Computed values

When gaseous SnH3(NHtBu) (name: (tert-butylamido)trihydridotin) is calculated with binary-encounter-Bethe (BEB) theory on G0W0 levels//ωB97X-D3(BJ) (remark: not checked against measurements), the electron energy at the peak of the ionisation cross section is 68 eV.
When the band of the bend of OH bonded to Si (mixed with the Si-O stretch of OH bonded to Si; the lower in wavenumber of 2 such; 3 modes per cell) at the reacting site after the step O-H* + Hf(OiPr)4 → O-Hf(OiPr)3* + iPrOH on alpha-cristobalite SiO₂ (101) surface carrying 4.9 × 10¹⁴ single silanols/cm² (supercell cross-section 1.6 nm²) is calculated with rev-vdW-DF2 (remark: not checked against measurements; the product may have lower forms), the per-cell infrared absorption intensity for light polarized normal to the surface is 150 km/mol.